Fm-3m ScSb(100) on Pm-3m HoMg(100), fit 3 by r2SCAN+rVV10 => work of separation 1.75 J/m², shortest distance across 2.99 Å, contact potential 1.29 eV
hexagonal YCu₅ (11-21)/cubic CdTe (110) interface by r2SCAN+rVV10 (remark: this method failed a lab check: work of separation) => work of separation 1.43 J/m²